Calculated properties

1. the gas-phase dissociative electron attachment e⁻ + InMe(NHMe) → In(NHMe) + CH3⁻: ωB97M-V//ωB97X-D3(BJ) (remark: not checked against measurements) thermochemical reaction threshold ΔE(0 K) 0.80 eV
2. substrate-free ZrO₂ film 5 cation layers thick, cut parallel to the (211) plane of the antipolar Pbca crystal, indexed with a = 10.1 Å, b = 5.3 Å, c = 5.1 Å, coverage of 8 H₂O per 91 Å² on each surface: r²SCAN+rVV10 (remark: not checked against measurements) effective CN in cation plane 1, numbered from the surface inward and averaged over both faces 6.7, effective CN in cation plane 2, numbered from the surface inward and averaged over both faces 6.8, effective CN in cation plane 3, numbered from the surface inward and averaged over both faces 6.9
3. amorphous In-Ga-Zn-O (In:Ga:Zn = 10:1:1), O atom (neighbours Zn at 2.01 Å (which has 5 O), In at 2.12 Å (5 O), In at 2.19 Å (6 O), In at 2.24 Å (6 O); 2.55 Å from the defect) at an O vacancy holding one H (charge +1; as H on metal; the missing O was bonded to 4 In; nearest metals In at 2.0 Å, In at 2.3 Å, In at 2.6 Å, In at 2.7 Å and Ga at 3.4 Å): LAK ΔSCF on r²SCAN geometries (remark: not checked against measurements; a learned potential made the glass; without the cell's charged background, about 0.2 eV higher per unit of positive charge) O 1s core-level binding energy shift relative to the O average in the defect-free film -0.13 eV
4. amorphous InGaZnO4, Ga atom (bonded to 4 O at 1.82 to 1.87 Å), defect-free, quenched sample 2: r²SCAN (remark: such values missed their lab check; a learned potential made the glass) ⁷¹Ga quadrupole coupling constant (C_Q) 25.8 MHz, electric-field-gradient (EFG) asymmetry η 0.17
5. Si, Mg substitutional (Mg_{Si}), charge 0, spin 1, about C3v symmetry, nucleus: Si with 3 Si at 2.33 Å and 1 Mg at 2.49 Å, 4.18 Å from the atom with the most spin: PBEsol on HSE06 geometries Voronoi spin population of the atom 0.014 electrons
6. isolated system of one neutral iron atom and one neutral copper atom, lowest state found, impact parameter b = 0, vs. E_cm: scalar-relativistic PBE0 (remark: not checked against measurements) distance of closest approach at 1000 eV 0.525 Å, distance of closest approach at 3000 eV 0.3735 Å
7. hydroxylated m-HfO₂(1̄11) with 2.3 terminal and 2.3 bridging OH groups per nm², band of the bend of OH bonded to Hf (one mode per cell) at the reacting site before the step O-H* + ZnEt2 → O-ZnEt* + C2H6, simulation cell of 1.3 nm²: r²SCAN+rVV10 (remark: not checked against measurements) I_IR per cell (E ⊥ surface) 27 km/mol
8. beta-Si₃N₄ (space group P6₃/m, no. 176), substitutional B impurity at the Si site adjacent to a H interstitial defect (B_{Si}–Hᵢ), spin state with total moment 0 μB for defect charge 0 and 1 μB for defect charge -1, metastable form of the defect at charge -1: HSE06 (remark: it has rearranged away from the named sites; one charge is never the lowest (negative U); one vibration describes it poorly; from an extrapolated curve; such barriers missed their lab check, and real ones can be far lower) electron capture barrier E_b (classical, CCD, initial charge state q = 0) 0.24 eV, electron capture barrier from Marcus theory (initial charge state 0) 0.10 eV